Computed values

## In11MgSr (#12)
DFT-r2SCAN results
average QTAIM atomic volume of Sr: 23.6 Å³
average QTAIM atomic volume of Mg: 7.7 Å³
average QTAIM atomic volume of In: 29.3 Å³

## Hf2PSn (#160)
DFT-r2SCAN results
average QTAIM atomic volume of Hf: 15.6 Å³
average QTAIM atomic volume of Sn: 29.1 Å³
average QTAIM atomic volume of P: 21.5 Å³

## Na2HPO4·H2O (P-1)
DFT-r2SCAN results
average QTAIM atomic volume of Na: 8.5 Å³
average QTAIM atomic volume of H: 1.6 Å³
average QTAIM atomic volume of P: 2.9 Å³
average QTAIM atomic volume of O: 17.0 Å³

## CoF8K6 (#166)
r2SCAN+U results
average QTAIM atomic volume of K: 19.2 Å³
average QTAIM atomic volume of Co: 9.6 Å³
average QTAIM atomic volume of F: 16.6 Å³

## BPd5 (#14)
DFT-r2SCAN results
average QTAIM atomic volume of Pd: 15.5 Å³
average QTAIM atomic volume of B: 5.5 Å³

## LaPd10Sr (#47)
DFT-r2SCAN results
average QTAIM atomic volume of Sr: 17.9 Å³
average QTAIM atomic volume of La: 20.9 Å³
average QTAIM atomic volume of Pd: 18.3 Å³

## GaLaZn11 (#12)
DFT-r2SCAN results
average QTAIM atomic volume of La: 21.9 Å³
average QTAIM atomic volume of Zn: 15.3 Å³
average QTAIM atomic volume of Ga: 16.9 Å³

## Fr2NiH6 (Fm-3m)
DFT-r2SCAN results
average QTAIM atomic volume of Fr: 44.2 Å³
average QTAIM atomic volume of Ni: 11.8 Å³
average QTAIM atomic volume of H: 10.7 Å³

## Cl2Nd2O7Ta2 (#12)
DFT-r2SCAN results
average QTAIM atomic volume of Nd: 16.0 Å³
average QTAIM atomic volume of Ta: 9.3 Å³
average QTAIM atomic volume of O: 13.0 Å³
average QTAIM atomic volume of Cl: 25.0 Å³

## F5Na2OV (#1)
DFT-r2SCAN results
average QTAIM atomic volume of Na: 8.6 Å³
average QTAIM atomic volume of V: 6.0 Å³
average QTAIM atomic volume of O: 18.0 Å³
average QTAIM atomic volume of F: 16.4 Å³

## Cl8Pb3Sn (#5)
r2SCAN+rVV10 results
average QTAIM atomic volume of Pb: 23.3 Å³
average QTAIM atomic volume of Sn: 22.1 Å³
average QTAIM atomic volume of Cl: 30.3 Å³

## ScNi3Cu2 (P6/mmm)
DFT-r2SCAN results
average QTAIM atomic volume of Sc: 11.1 Å³
average QTAIM atomic volume of Ni: 13.6 Å³
average QTAIM atomic volume of Cu: 12.8 Å³

## NiO8Se2Sr (#148)
r2SCAN+U results
average QTAIM atomic volume of Sr: 17.6 Å³
average QTAIM atomic volume of Ni: 8.8 Å³
average QTAIM atomic volume of Se: 8.0 Å³
average QTAIM atomic volume of O: 13.7 Å³

## AgAl4Zn (#12)
DFT-r2SCAN results
average QTAIM atomic volume of Ag: 19.9 Å³
average QTAIM atomic volume of Zn: 15.8 Å³
average QTAIM atomic volume of Al: 15.0 Å³

## C10H8N2O4S (#2)
r2SCAN+rVV10 results
average QTAIM atomic volume of C: 9.9 Å³
average QTAIM atomic volume of H: 4.8 Å³
average QTAIM atomic volume of O: 17.1 Å³
average QTAIM atomic volume of N: 17.5 Å³
average QTAIM atomic volume of S: 3.7 Å³

## VZn8 (#139)
DFT-r2SCAN results
average QTAIM atomic volume of V: 12.3 Å³
average QTAIM atomic volume of Zn: 14.4 Å³

## Bi4Sc3Zr (#65)
r2SCAN+rVV10 results
average QTAIM atomic volume of Sc: 12.7 Å³
average QTAIM atomic volume of Zr: 17.1 Å³
average QTAIM atomic volume of Bi: 39.4 Å³

## As4Ni2Pd2Ti3 (#6)
DFT-r2SCAN results
average QTAIM atomic volume of Ti: 10.3 Å³
average QTAIM atomic volume of Ni: 12.3 Å³
average QTAIM atomic volume of Pd: 17.8 Å³
average QTAIM atomic volume of As: 20.1 Å³

## Cs2O4Rb2Rh (#12)
DFT-r2SCAN results
average QTAIM atomic volume of Cs: 34.0 Å³
average QTAIM atomic volume of Rb: 25.5 Å³
average QTAIM atomic volume of Rh: 17.2 Å³
average QTAIM atomic volume of O: 16.7 Å³

## Al2Au8Mn (#2)
DFT-r2SCAN results
average QTAIM atomic volume of Mn: 11.8 Å³
average QTAIM atomic volume of Au: 20.9 Å³
average QTAIM atomic volume of Al: 6.0 Å³

## CdPuF6 (R-3m)
r2SCAN+U results
average QTAIM atomic volume of Cd: 14.5 Å³
average QTAIM atomic volume of Pu: 16.6 Å³
average QTAIM atomic volume of F: 17.5 Å³

## NbS2 (#166)
r2SCAN+rVV10 results
average QTAIM atomic volume of Nb: 12.1 Å³
average QTAIM atomic volume of S: 25.9 Å³

## Pt2MnSi (Cmcm)
DFT-r2SCAN results
average QTAIM atomic volume of Pt: 19.8 Å³
average QTAIM atomic volume of Mn: 10.8 Å³
average QTAIM atomic volume of Si: 9.2 Å³

## RbBiMnCl6 (P-31c)
r2SCAN+U+rVV10 results
average QTAIM atomic volume of Rb: 29.1 Å³
average QTAIM atomic volume of Bi: 20.4 Å³
average QTAIM atomic volume of Mn: 11.4 Å³
average QTAIM atomic volume of Cl: 34.5 Å³